Computed values

Q: What does PET-OMAD-S (machine-learned potential) give for AlNbC2 (aluminum niobium carbide) (P63mc) (on the lattice of GaNbC2) (remark: without LO-TO splitting)?
A: The ω_max(Γ) is 779 1/cm.

Task: estimate the r2SCAN result for GaAlO3 (gallium aluminum oxide) (R32).
Answer: formation energy -2.72 eV atom⁻¹

Q: What does WC give for ordered AlP0.75As0.25 (R3m) (+0.5% uniaxial strain along [11-20])?
A: The directionally averaged hole effective mass (harmonic mean) is 0.393 m₀.

Task: estimate the LDA result for a sheet of HfSSe.
Answer: directionally averaged hole effective mass (harmonic mean) 0.185 m₀ and average in-plane Young's modulus of the sheet 76.88 N/m

Q: What does PBEsol give for PdNiSi2 (palladium nickel silicide) (P21) (-1.5% uniaxial strain along [001])?
A: The cell length a is 4.513 angstrom, the cell parameter along the b axis is 4.865 angstrom, the lattice parameter c is 4.595 angstrom, the mass density is 7.289 g/cc, the avg. NN distance rNN is 2.407 angstrom and the minimum first-shell distance around Si is 2.400 angstrom.

Q: What does r2SCAN give for VMnO2S2 (Pm) (at 8 GPa)?
A: The density of states within about 0.2 eV of the Fermi energy is 0.394 states/eV per atom, the spin polarization ratio near the Fermi energy is 78.57 % and the max. atomic spin moment ms is 3.410 Bohr magnetons.

Task: estimate the PBE0@PBE result for Ag3LiCl2Br2 (P4mm).
Answer: calculated band-gap energy 2.89 eV

Task: estimate the PBEsol+SOC result for ZrWSi4 (zirconium tungsten silicide) (P2).
Answer: density of states within about 0.4 eV of the Fermi energy 0.277 states/eV per atom

Task: estimate the r2SCAN result for intermetallic TaWCo6 (P4/mmm) (+1.6% biaxial strain in the (001) plane, other dimensions held).
Answer: density of states within about 0.2 eV of the Fermi energy 0.887 states/eV per atom, strain energy 11.06 meV atom⁻¹ and mean in-plane stress (negative in compression) 9.540 GPa

Task: estimate the PBE result for Y3In2AlN6 (yttrium indium aluminum nitride) (P4mm).
Answer: cell volume per atom 13.4 Å³/atom

Task: estimate the LDA result for Ni5Zn4Ga (P4/m) (-3.6% uniaxial strain along [001]).
Answer: density of states within about 0.2 eV of the Fermi energy 0.450 states/eV per atom

Task: estimate the GW (G0W0 from PBE) result for GaBP2 (P3m1).
Answer: calculated band-gap energy 1.07 eV